Task: estimate the DFT (r2SCAN) result for B migration by the interstitial mechanism in ZnTe (zinc-blende, charge +1) (remark: this method missed its lab check).
Answer: 3D migration barrier 0.68 eV

Task: estimate the hybrid DFT (HSE06) result for Fe migration by the interstitial mechanism in In2O3 (bixbyite, charge +2, unpaired electrons: 4) (remark: this method missed its lab check).
Answer: 3D migration barrier 0.56 eV

Task: estimate the DFT (r2SCAN) result for Pt migration by the interstitial mechanism in SnO (P4/nmm) (tetragonal, charge 0).
Answer: barrier to migration along the (0 0 1) plane 0.53 eV and upper limit on E_mig for 3D diffusion 2.59 eV

Q: What does r²SCAN on a learned potential's paths give for strontium vacancy diffusion in SrCu2O3 (Cmmm, No. 65) (ion charge: 2, path: the easiest)?
A: The migration barrier is 2.46 eV.

Q: What does CCSD(T) embedded in RPA+ give for sulfur diffusing interstitially in silicon carbide (SiC) (3C, q = 0) (remark: r2SCAN's barrier changed by +0.32 eV from the smaller supercell to the larger, so it may not be converged in the cell's size; The region's orbitals weren't clearly set apart from the rest in both structures, so the two regions may not be alike; this method missed its lab check)?
A: The 3D migration barrier is 1.33 eV.

Q: What does hybrid DFT (HSE06) give for vanadium diffusing interstitially in gallium oxide (Ga2O3) (β-phase, q = +3, unpaired electrons: 2) (remark: In r2SCAN a form with the displaced host atom further from the guest, or the host further rearranged, lies up to 0.2 eV below the lowest compact form; this method missed its lab check)?
A: The migration energy barrier in the [0 0 1] direction is 0.72 eV.

Task: estimate the DFT (r2SCAN) result for Sb migration by the interstitial mechanism in GaP (F-43m) (zinc-blende, charge -1).
Answer: 3D migration barrier 1.81 eV

Q: What does RPA+ on HSE06's orbitals give for silicon diffusing interstitially in gallium nitride (GaN) (wurtzite, q = +4) (remark: In r2SCAN another form that isn't compact lies up to 0.1 eV below the one that the barrier counts from; this method missed its lab check)?
A: The hopping barrier within the (0 0 1) plane is 2.01 eV.

Q: What does DFT (r2SCAN) give for K migration by the interstitial mechanism in BN (P63/mmc) (hexagonal, charge +1)?
A: The barrier to migration along the (0 0 1) plane is 0.16 eV.

Task: estimate the RPA+ on HSE06's orbitals result for boron diffusing interstitially in hafnium silicate (HfSiO4) (zircon-type, q = +3) (remark: this method missed its lab check).
Answer: migration energy barrier in the [0 0 1] direction 0.61 eV

Task: estimate the RPA+ on r²SCAN's orbitals result for W migration by the interstitial mechanism in GeO2 (rutile, charge +3, unpaired electrons: 1) (remark: this method missed its lab check).
Answer: migration energy barrier in the [0 0 1] direction 2.29 eV

Q: What does RPA+ on r²SCAN's orbitals give for tin diffusing interstitially in boron arsenide (BAs) (zinc-blende, q = +2) (remark: r2SCAN's barrier changed by +1.13 eV from the smaller supercell to the larger, so it may not be converged in the cell's size; In r2SCAN the search met a form with two or more host atoms on other elements' sites, 2.9 eV under the path's top; this method missed its lab check)?
A: The 3D migration barrier is 3.04 eV.

Task: estimate the RPA+ on HSE06's orbitals result for oxygen vacancy diffusion in titanium dioxide (TiO2) (rutile, q = +2) (remark: not checked against measurements).
Answer: barrier height for a single migration step of 2.54 Å (shortest jump length) 0.81 eV

Task: estimate the RPA+ on r²SCAN's orbitals result for nickel diffusing interstitially in zinc selenide (ZnSe) (zinc-blende, q = 0) (remark: this method missed its lab check).
Answer: 3D migration barrier 0.54 eV

Q: What does DFT (r2SCAN) give for silver diffusing interstitially in zinc oxide (ZnO) (wurtzite, q = +1) (remark: this method missed its lab check)?
A: The hopping barrier within the (0 0 1) plane is 0.41 eV.

Task: estimate the DFT (r2SCAN) result for sodium diffusing interstitially in zirconia (ZrO2) (P42/nmc, No. 137) (tetragonal, q = +1) (remark: With this defect the whole of the smaller supercell can distort from the tetragonal structure, and fall in r2SCAN by 0.2 eV; The lowest form's or the saddle's largest moves, in the smaller cell and then in HSE06, add up to over 0.8 Å, so HSE06's value is less sure).
Answer: 3D migration barrier 2.81 eV

Task: estimate the RPA+ on r²SCAN's orbitals result for Cl migration by the interstitial mechanism in AlN (wurtzite, charge -1) (remark: r2SCAN's barrier changed by +0.32 eV from the smaller supercell to the larger, so it may not be converged in the cell's size; this method missed its lab check).
Answer: hopping barrier within the (0 0 1) plane 1.22 eV

Q: What does DFT (r2SCAN) give for cobalt diffusing interstitially in silicon (Si) (Fd-3m, No. 227) (diamond-cubic, q = +1, unpaired electrons: 2)?
A: The 3D migration barrier is 0.63 eV.

Q: What does DFT (r2SCAN) give for V migration by the interstitial mechanism in Al2O3 (C2/m) (θ-phase, charge +3, unpaired electrons: 2)?
A: The energy barrier for migration along [0 1 0] is 0.66 eV, the diffusion barrier in the (1 0 0) plane (upper limit) is 1.34 eV and the upper limit on E_mig for 3D diffusion is 1.63 eV.

Task: estimate the RPA+ on HSE06's orbitals result for cesium vacancy diffusion in cesium bromide (CsBr) (CsCl-type, q = -1) (remark: not checked against measurements).
Answer: barrier height for a single migration step of 4.33 Å (shortest jump length) 0.40 eV

Q: What does r²SCAN on a learned potential's paths give for Mg migration by the vacancy mechanism in geikielite (MgTiO3) (R-3) (charge: 2, path: the easiest)?
A: The migration barrier is 1.12 eV.

Task: estimate the r²SCAN on a learned potential's paths result for Al migration by the interstitial mechanism in InAl3As4 (P-43m) (charge: 3, path: the easiest).
Answer: migration barrier 1.45 eV

Task: estimate the hybrid DFT (HSE06) result for diffusion of the Hf_Ga-V_Ga complex in gallium arsenide (GaAs) (F-43m, No. 216) (zinc-blende, q = -2).
Answer: 3D migration barrier 2.00 eV and energy of the highest-lying transition state in which the impurity atom moves 0.48 eV

Task: estimate the hybrid DFT (HSE06) result for palladium diffusing interstitially in yttrium oxyfluoride (YOF) (R-3m, No. 166) (rhombohedral, q = 0).
Answer: barrier to migration along the (0 0 1) plane 1.49 eV